Calculated properties

Compound  Symmetry  System  Functional  ¹⁴N NQCC [MHz]  Spin density integrated over the atom's Voronoi cell [electrons]
hexagonal gallium mononitride  -  complex of a Zn-on-Ga substitution and interstitial F (Zn_Ga–F_i), charge -1, spin 1/2, about Cs symmetry, nucleus: N with 3 Ga at 1.89 to 1.94 Å, with the most spin  r2SCAN on HSE06 geometries  3.82  0.788
wurtzite aluminium nitride  P6_3mc, No. 186  complex of a Ge-on-Al substitution and a Zn-on-Al substitution (GeAl–ZnAl), charge +1, spin 1/2, about C1 symmetry, nucleus: N with 3 Al at 1.85 to 1.89 Å and 1 Zn at 1.95 Å, 3.29 Å from the atom with the most spin  r2SCAN on HSE06 geometries  1.14  0.075
h-boron nitride  -  Mg-on-B substitution (MgB), at the measured lattice, charge +1, spin 1, about C3v symmetry, nucleus: N with 2 B at 1.43 Å and 1 Mg at 1.99 Å, with the most spin, mean of 3 alike  r2SCAN on HSE06 geometries  2.77  0.528